Mg6Ag5Ge (space group P2/m) by r2SCAN meta-GGA → C_abs/V of a small sphere in water (400–700 nm) 11 μm²/μm³, C_abs/V of a small sphere in water (700–1350 nm) 2.8 μm²/μm³
Sc2ZrGaO (space group P4/mmm, No. 123) by r2SCAN meta-GGA → ΔEf -1.52 eV per atom
Os2B3 (space group P6_3/mmc, No. 194) by r2SCAN meta-GGA → reflectance at a wavelength of 450 nm 43 %, reflectance at a wavelength of 550 nm 37 %, reflectance at a wavelength of 633 nm 36 %, reflectance at a wavelength of 650 nm 37 %
TaMnFe4 (space group F-43m, No. 216) by r2SCAN+SOC → orbital magnetic moment of tantalum with spins along the a axis -0.040 Bohr magnetons, orbital magnetic moment of manganese with spins along the a axis -0.004 Bohr magnetons, orbital magnetic moment of iron with spins along the a axis 0.041 Bohr magnetons
CaSb3O4Br3 (space group I4mm), 121Sb Mössbauer spectrum by r2SCAN+rVV10 → site-averaged isomer shift δIS (rel. to InSb) -7.17 mm/s
CaCu2In2 (space group C2/m) by r2SCAN meta-GGA → Vzz(Ca) -2.53 ×10²¹ V/m², Ca-site field-gradient asymmetry parameter 0.96, Ca quadrupolar coupling constant CQ (absolute value) 2.49 MHz, frequency of the uppermost Ca NQR line 0.480 MHz, Vzz(Cu) 4.33 ×10²¹ V/m², Cu-site field-gradient asymmetry parameter 0.13
CuAgGa2Po2Se2 (space group C2, No. 5) by r2SCAN+rVV10 → Fermi-level DOS including spin-orbit effects 0.00 per eV per atom
LaY4Se5 (space group C2/m) by r2SCAN meta-GGA → C11 108 GPa, C12 79.7 GPa, C13 55.1 GPa, C22 126 GPa, C23 36.5 GPa, C33 151 GPa
TaOAt2 (space group C2/m, No. 12) by r2SCAN+rVV10 shifted to the HSE06 gap → refractive index extrapolated to infinite wavelength 2.78, ε∞ 7.72, RI at 589 nm 3.14, Δn(λ → ∞) 0.390, birefringence at 589 nm 0.522, direct-transition absorption onset at α = 1 × 10⁴ cm⁻¹ 1.56 eV
MnFe2AlC (space group C2/m) by r2SCAN meta-GGA → free-carrier plasma frequency 2.58 eV, Fermi-surface rms average of vF 3.07 ×10⁵ m/s, bulk resistivity × electron mean free path 23.4 ×10⁻¹⁶ Ω m², smallest principal plasma frequency 2.32 eV, highest plasma frequency ωp in any direction 2.91 eV, ρλ along the most favorable axis 18.1 ×10⁻¹⁶ Ω m²
Co2Ni5Rh4 (space group C2/m, No. 12) by r2SCAN meta-GGA → calculated energy band gap 0.00 eV
Ca3Pt3Ge (space group C2/m) by r2SCAN meta-GGA → imaginary part of the interband dielectric function at 3 eV 10, imaginary part of the interband dielectric function at 5 eV 5.4